## m-HfO2, N_O-Ca_Hf associate, lowest-energy configuration for each charge state
HSE06 hybrid DFT results
remark: the supercell may bias an open shell's anisotropy; not checked against measurements
slope of the defect formation energy versus biaxial strain in the (001) plane (tensile positive) for charge state 0: -169 meV/%
strain derivative of the defect formation energy under uniaxial tension along [100], charge state 0: -52 meV/%

## α-Al2O3 (R-3c), Cl on O's site next to Ga on Al's site, in its lowest form at each charge
HSE06 hybrid DFT results
remark: the supercell may bias an open shell's anisotropy; not checked against measurements
formation energy shift per percent of tensile biaxial (001) strain, q = +2, at EF = EV: -260 meV/%
rate of change of the formation energy with uniaxial-stress tensile strain along [100], q = +2, Fermi energy at the valence band edge, lowest value over orientations: -112 meV/%
max. dE_f/dε over orientations (uniaxial stress ∥ [100], tensile ε > 0, q = +2, EF = E_VBM): -73 meV/%